First-principles data

compound & symmetry & functional & result \\
\hline
AlTeO3F & P2_1/c & r2SCAN shifted to the HSE06 gap & long-wavelength refractive index 1.89; clamped-ion dielectric permittivity ε(∞) 3.55; n at 589 nm 1.92; static electronic birefringence 0.113; birefringence at 589 nm 0.124; reciprocal dispersive power 35 \\
SrTiH5 & Pnma & r2SCAN shifted to the HSE06 gap & long-wavelength refractive index 2.43; clamped-ion dielectric permittivity ε(∞) 5.93; n at 589 nm 3.36; static electronic birefringence 0.765; birefringence at 589 nm 2.519; direct optical absorption onset E_onset at 1 μm⁻¹ 1.87 eV \\
Ta2Se3S6 & P-1 & r2SCAN+rVV10 shifted to the HSE06 gap & long-wavelength refractive index 3.06; clamped-ion dielectric permittivity ε(∞) 9.37; n at 589 nm 3.79; static electronic birefringence 0.529; birefringence at 589 nm 1.176; direct optical absorption onset E_onset at 1 μm⁻¹ 1.46 eV \\
barium erbium gallium oxide (Ba6Er2Ga4O15) & P2/c & r2SCAN shifted to the HSE06 gap & long-wavelength refractive index 1.87; clamped-ion dielectric permittivity ε(∞) 3.49; n at 589 nm 1.90; static electronic birefringence 0.026; birefringence at 589 nm 0.027; reciprocal dispersive power 43 \\
C3H5N9 & P-1 & r2SCAN+rVV10 shifted to the HSE06 gap & long-wavelength refractive index 1.72; clamped-ion dielectric permittivity ε(∞) 2.95; n at 589 nm 1.74; static electronic birefringence 0.241; birefringence at 589 nm 0.255; reciprocal dispersive power 39 \\
ZnAlF5·2H2O & Imma & r2SCAN shifted to the HSE06 gap & long-wavelength refractive index 1.43; clamped-ion dielectric permittivity ε(∞) 2.03; n at 589 nm 1.43; static electronic birefringence 0.038; birefringence at 589 nm 0.039; reciprocal dispersive power 110 \\
SmTeI & Pmmn & r2SCAN+rVV10 shifted to the HSE06 gap & long-wavelength refractive index 2.50; clamped-ion dielectric permittivity ε(∞) 6.25; n at 589 nm 2.81; static electronic birefringence 0.246; birefringence at 589 nm 0.459; direct optical absorption onset E_onset at 1 μm⁻¹ 2.71 eV \\
nickel zirconium tin oxide (Ni2ZrSnO6) & R3 & r2SCAN+U shifted to the HSE06 gap & long-wavelength refractive index 2.05; clamped-ion dielectric permittivity ε(∞) 4.19; n at 589 nm 2.09; static electronic birefringence 0.032; birefringence at 589 nm 0.034; reciprocal dispersive power 33 \\
calcium europium iodide (Ca3EuI8) & R-3m & r2SCAN+rVV10 shifted to the HSE06 gap & long-wavelength refractive index 1.84; clamped-ion dielectric permittivity ε(∞) 3.39; n at 589 nm 1.88; static electronic birefringence 0.024; birefringence at 589 nm 0.030; reciprocal dispersive power 28 \\
C10H10Cl2CoN2O2 & C2/c & r2SCAN+rVV10 shifted to the HSE06 gap & long-wavelength refractive index 1.72; clamped-ion dielectric permittivity ε(∞) 2.97; n at 589 nm 1.76; static electronic birefringence 0.354; birefringence at 589 nm 0.389; reciprocal dispersive power 31 \\
RbWO8P2 & P2_1/c & r2SCAN+U shifted to the HSE06 gap & long-wavelength refractive index 1.71; clamped-ion dielectric permittivity ε(∞) 2.92; n at 589 nm 1.74; static electronic birefringence 0.094; birefringence at 589 nm 0.104; reciprocal dispersive power 34 \\
niobium iron arsenide (NbFeAs) & F-43m & r2SCAN shifted to the HSE06 gap & long-wavelength refractive index 4.22; clamped-ion dielectric permittivity ε(∞) 17.8; n at 589 nm 5.04; direct optical absorption onset E_onset at 1 μm⁻¹ 2.30 eV; calculated absorption onset energy minus bandgap 0.95 eV; direct optical absorption onset E_onset at 10 μm⁻¹ 2.80 eV \\